* Co (P6_3/mmc, no. 194), (0001) cleavage through a layer of substitutional Ag on Co sites, Ag coverage 4.78 atoms nm⁻² or 1 per 4 primitive 1×1 cells, no net cell charge, cleavage through a 1.98 Å interlayer gap: r2SCAN on rescaled PBEsol geometries (remark: not checked against measurements) change in rigid work of separation per Ag atom relative to the pure crystal -0.81 eV, ideal cleavage strength (rigid separation, estimated at the opening where the PBEsol stress peaks) 29.8 GPa, peak traction change Δσ_max/σ_max,0 relative to the pure crystal (estimated at the PBEsol peak opening) -14.2 %